DFT results

- GeSi₂ (#156), on the lattice of SnSi2: CHGNet 0.3.0 (machine-learned potential) second-order elastic constant C44 13.70 GPa, Hill-averaged Poisson ratio 0.375, polycrystalline longitudinal sound velocity 5.582 km s⁻¹, transverse sound velocity vt of the polycrystalline aggregate 2.500 km s⁻¹, ΘD (elastic) 286.3 K
- NbTaAg₂O₆ (#146): SevenNet-l3i5 (machine-learned potential) second-order elastic constant C44 17.30 GPa, Hill-averaged Poisson ratio 0.418, polycrystalline longitudinal sound velocity 4.536 km s⁻¹, transverse sound velocity vt of the polycrystalline aggregate 1.698 km s⁻¹, ΘD (elastic) 246.1 K
- Al₆Co₆Ti (#191): SevenNet-l3i5 (machine-learned potential) second-order elastic constant C44 58.24 GPa, Hill-averaged Poisson ratio 0.312, polycrystalline longitudinal sound velocity 6.777 km s⁻¹, transverse sound velocity vt of the polycrystalline aggregate 3.545 km s⁻¹, ΘD (elastic) 505.4 K
- Zn₂HgMgO₄ (#156): MACE-MPA-0 (machine-learned potential) second-order elastic constant C44 5.39 GPa, Hill-averaged Poisson ratio 0.422, polycrystalline longitudinal sound velocity 4.436 km s⁻¹, transverse sound velocity vt of the polycrystalline aggregate 1.625 km s⁻¹, ΘD (elastic) 229.9 K
- Ge₂SSe (#166): DFT-PBEsol second-order elastic constant C44 73.31 GPa, Hill-averaged Poisson ratio 0.203, polycrystalline longitudinal sound velocity 5.116 km s⁻¹, transverse sound velocity vt of the polycrystalline aggregate 3.125 km s⁻¹, ΘD (elastic) 377.0 K
- RhAl4 (I4/m): MACE-MPA-0 (machine-learned potential) second-order elastic constant C44 24.21 GPa
- CrWNbN₃ (#156): MACE-MPA-0 (machine-learned potential) (remark: not the ground state) second-order elastic constant C44 98.87 GPa, Hill-averaged Poisson ratio 0.316, polycrystalline longitudinal sound velocity 7.148 km s⁻¹, transverse sound velocity vt of the polycrystalline aggregate 3.711 km s⁻¹, ΘD (elastic) 576.2 K
- SnSi₅ (#156), on the lattice of GeSi5: DFT-PBE second-order elastic constant C44 44.23 GPa, Hill-averaged Poisson ratio 0.316, polycrystalline longitudinal sound velocity 6.852 km s⁻¹, transverse sound velocity vt of the polycrystalline aggregate 3.551 km s⁻¹, ΘD (elastic) 429.4 K